Al2In3GaTe2Se4, sheet by GGA-PBEsol (remark: doubtful) => VBM depth below vacuum 5.45 eV
In2Ga4P5As in Pm by GGA-PBEsol => lattice constant a 6.894 Å, b-axis length 3.964 Å, length of lattice vector c 9.738 Å
Ga3Al2P5 in R3m, (11-20) surface, 3.9 Å film by PBE+D3 (remark: doubtful: it includes the strain energy of another functional's geometry) => surface energy σ 0.83 J/m2
SnPbSTe in R3m, no. 160, substitutional As impurity at the Te site, substitution level 1/7 by GGA-PBE => lattice constant a 4.361 Å, length of lattice vector c 21.49 Å, average distance from the dopant site to its 6 nearest neighbors 3.011 Å, ΔV/V (per-atom volumes) -1.737 %
MnNiTe2 in R3m, sheet, 1 layer by LDA => D(E) averaged from about 0.2 eV below to about 0.2 eV above E<sub>F</sub> 0.576 states/eV per atom, spin polarization near the Fermi level 46.39 %, highest spin moment of any atom 3.719 μB
Si<sub>5</sub>Ge<sub>3</sub> in P-43m, no. 215 by r²SCAN => V/N 21.0 Å³ per atom
orthorhombic NiGe in Pnma, no. 62, substitutional Fe impurity at the Ni site, 12.5% Fe-doped by GGA-PBEsol => D(E) averaged from about 0.4 eV below to about 0.4 eV above E<sub>F</sub> 0.365 states/eV per atom
TiZrC(11-20) slab in R3m, no. 160, film thickness 8.0 Å by LDA (remark: doubtful: it includes the strain energy of another functional's geometry) => surface energy σ 2.87 J/m2
rutile SnO<sub>2</sub>(110) slab, film thickness 6.7 Å by GGA-PBEsol => electron affinity χ 6.60 eV; vs expt.: SnO2 (P42/mnm): electron affinity = 4.45 eV
TaCl<sub>2</sub>I<sub>2</sub> in Immm, no. 71, neutral I vacancy (site 2 of 2), supercell size: 30 atoms by HSE06@PBE (remark: doubtful) => theoretical largest eigenvalue gap in the neighborhood of the Fermi level 0.963 eV
Cd<sub>2</sub>SeTe(11-20) slab in P3m1, no. 156, film thickness 4.5 Å by GGA-PBE => surface energy σ 0.15 J/m2
InAlN2 in I-42d, (110) surface, 6.6 Å film by rev-vdW-DF2 => electron affinity χ 4.47 eV
RuHfSr<sub>2</sub>O<sub>6</sub> in C2/m, no. 12, substitutional Ag impurity at the Sr site, substitution level 1/8 by GGA-PBE => substitution energy 5.78 eV
TaNSe(010) slab in P2<sub>1</sub>/c, no. 14, film thickness 8.6 Å by LDA => surface energy σ 1.08 J/m2
GaAlAsSb in Pmm2 by GGA-PBE => lattice constant a 4.233 Å, b-axis length 4.240 Å, length of lattice vector c 5.972 Å
VTi<sub>2</sub>HfO<sub>8</sub> in Pm, no. 6, substitutional W impurity at the Ti site (site 2 of 2), substitution level 1/4 by HSE => theoretical largest eigenvalue gap in the neighborhood of the Fermi level 2.146 eV, theoretical gap between the highest occupied and lowest unoccupied levels 0.258 eV, highest spin moment of any atom 1.392 μB